Simulation summary

According to DFT (PBEsol), B3AlN2As2 [Pm, no. 6] has a lowest zone-center optical phonon frequency (negative if imaginary) of -280.8 cm⁻¹.